Simulation summary

crystal & case & method & remark & C_Q(⁷¹Ga) [MHz] \\
\hline
a-InGaZnO4 model prepared by cooling at 270 K/ps & Ga atom (bonded to 4 O; 3.80 Å from the defect) at an O vacancy holding two H (charge +2; as one H on metal and a hydroxyl; the missing O was bonded to 2 In and 2 Ga; nearest metals Ga at 1.8 Å, In at 2.0 Å, Ga at 2.4 Å, In at 2.6 Å and In at 3.7 Å) & HSE06 on r²SCAN geometries & such values missed their lab check; a learned potential made the glass & -15.5 \\